PtSeTe in P21/m, (010) surface plane, 9.8 Å film by PET-OMAD-S (machine-learned potential) → surface energy γ 0.97 J m⁻²
La5YAg4 intermetallic in P4/mmm, (110) surface plane, 10.6 Å film by GGA-PBEsol → surface energy γ 0.86 J m⁻²
Hf2TiN in Immm, (010) surface, 10.2 Å film by r2SCAN+D3(BJ)-ATM → surface energy γ 2.22 J m⁻²
neptunium hydride (NpH2) in Fm-3m, (111) surface plane, 11.8 Å film by r2SCAN meta-GGA (remark: not the ground state) → surface energy γ 0.65 J m⁻²